Q: What does DFT (PBEsol) give for In3Al2P5 (indium aluminum phosphide) in #5?
A: The hole eff. mass (directional harmonic avg.) is 0.238 m₀, the arithmetic mean of the Voigt and Reuss shear moduli is 37.47 GPa, the E_Hill is 96.43 GPa, the ν_H is 0.287 and the Vickers hardness predicted by an empirical model is 5.658 GPa.

Q: What does r2SCAN meta-GGA give for a substitutional vanadium impurity at the Ti site in Zr-Ti-Cu compound ZrTiCu in #129 (1 in 8)?
A: The ΔE_sub is 0.6 eV.

Task: estimate the DFT (PBEsol) result for InAl2PSb2 in Imm2.
Answer: K_0 58 GPa

Q: What does HSE06 hybrid DFT give for neutral V_Ni in Fe-Pt-Ni compound Fe7Pt3Ni2 in #10 (24-atom cell) (remark: doubtful: the cells may be in different spin or electronic states, so their differences needn't come from the stated change)?
A: The DOS near E_F (about ±0.4 eV) is 0.278 states/eV per atom, the spin polarization P close to the Fermi level is -41.93 %, the cell spin magnetic moment is 49.11 μ_B and the maximum atom-resolved spin moment is 3.408 μ_B.

Task: estimate the HSE06 hybrid DFT result for a neutral Se vacancy in ZrSnS3Se in Imm2 (24-atom cell, from the pure elements) (remark: doubtful: it includes the strain energy of another functional's geometry).
Answer: E_form 2.0 eV

Task: estimate the LAK result for Mg4Rh7As6 (magnesium rhodium arsenide) in #229.
Answer: DOS near E_F (about ±0.4 eV) 0.320 states/eV per atom

Q: What does PET-OMat-S+D3(BJ) (machine-learned potential) give for Hg_Ga (next to 4 As) in Al3As2Ga3P4 in #115 (1 in 12)?
A: The ΔE_sub is 1.6 eV.

Task: estimate the optB88-vdW result for B2 CuPd.
Answer: DOS near E_F (about ±0.4 eV) 1.146 states/eV per atom

Q: What does PET-OMAD-S+D3(BJ) (machine-learned potential) give for Ge substituting for Te in chalcopyrite CuGaTe2 in I-42d (1 in 16)?
A: The ΔE_sub is 1.3 eV.

Q: What does r2SCAN meta-GGA give for Ga substituting for Zn (site 2 of 2) in CdHgZnTe3 in P3m1 (1 in 8)?
A: The ΔE_sub is 0.9 eV.

Task: estimate the DFT-LDA result for InSb2Se(010) surface in #2 (13.9 Å film) (remark: doubtful: it includes the strain energy of another functional's geometry).
Answer: surface energy 0.1 J m-2

Task: estimate the rev-vdW-DF2 result for a (11-20)-oriented surface of Sr-Cu compound SrCu3 in #166 (4.2 Å film) (remark: doubtful: it includes the strain energy of another functional's geometry).
Answer: surface energy 1.0 J m-2

Task: estimate the r2SCAN meta-GGA result for neutral V_Sc in Y-Sc-Zn compound Y2ScZn in #99 (32-atom cell).
Answer: average displacement of first-nearest-neighbor atoms away from the defect site -0.419 angstrom and largest host-atom relaxation distance 0.423 angstrom

Q: What does MACE-MPA-0 (machine-learned potential) give for a (100)-oriented surface of GaAlN2 (gallium aluminum nitride) in #29 (5.4 Å film)?
A: The surface energy is 1.6 J m-2.

Q: What does HSE12 give for CsSSe2V(010) surface in #2 (13.1 Å film) (remark: doubtful: this k-mesh is coarse for a metal)?
A: The EA is 2.4 eV.

Q: What does PET-OMat-S (machine-learned potential) give for WMoSi2 in P4mm?
A: The lowest q = 0 optical phonon frequency ν_opt (minus sign if imaginary) is 192.8 cm^-1.